Al at the Σ5 (210)[001] symmetric tilt grain boundary in fcc Rh, substituting for Rh 1.8 Å from the boundary plane, one solute atom per 0.81 nm²; r²SCAN (remark: this method missed its lab check); impurity segregation energy with respect to the substitutional position in bulk Rh (negative = attractive): 0.04 eV
Mg at the Rh/SiO2 coincidence phase boundary, (111) plane of Rh against the O-terminated (0001) plane of α-quartz SiO2, Γ = 1/0.81 atoms/nm², 13:4 interface supercell, twisted by 13.9°, SiO2 lattice strained -1.5% and -1.5%; RPBE (remark: not checked against measurements; an idealized interface, with no sites tried inside the SiO2; a lower, rearranged form isn't counted); min E_seg vs. substitutional solute in bulk Rh (E_seg < 0: segregation favored): -2.24 eV
Mg segregant at the Ti-terminated Rh(111)/TiN(111) coincidence interface, most open Rh site, solute density 1/1.00 nm⁻², coincidence cell 16:13, twist 13.9°, ε(TiN) = -0.4%, -0.4%; r²SCAN (remark: not checked against measurements; an idealized interface, with no sites tried inside the TiN); impurity segregation energy with respect to the substitutional position in bulk Rh (negative = attractive): 0.90 eV
interfacial S in the Rh(111)/Ta-TaN(0001) coincidence interface (Ta-terminated TaN, WC structure type), Rh-site substitutional solute 1.3 Å off the interface plane, 1 solute per 1.00 nm², 16:13 surface-cell ratio, 13.9° in-plane rotation, TaN under 1.5% and 1.5% strain; r²SCAN (remark: not checked against measurements; an idealized interface, with no sites tried inside the TaN); impurity segregation energy with respect to the substitutional position in bulk Rh (negative = attractive): -0.69 eV